First-principles data

compound & symmetry & theory & result & experimental value \\
\hline
NpS2I2 & C2/m & r2SCAN+rVV10 & effective electron mass at 4° to the [101] direction 15 m_e; electron effective mass along [010] 17 m_e; effective electron mass at 4° to the [10−1] direction 18 m_e & - \\
KMgRhCl6 & P312 & r2SCAN+rVV10 & ab-plane effective electron mass 8.1 m_e; me* along c 4.9 m_e & - \\
CuBr-IV & P4/nmm & r2SCAN+rVV10 & ab-plane effective electron mass 0.26 m_e; me* along c 0.30 m_e & CuBr (cubic (Td), F-43m): electron mass 0.25 m_e (single crystal); CuBr (zinc blende, F-43m): electron mass 0.21 m_e \\
Cs2PaS3 & C2/m & r2SCAN+rVV10 & electron effective mass me* at 9° from a 3.2 m_e; conduction-band effective mass at 9° from the normal to the (001) plane 3.6 m_e; electron effective mass along [010] 5.7 m_e & - \\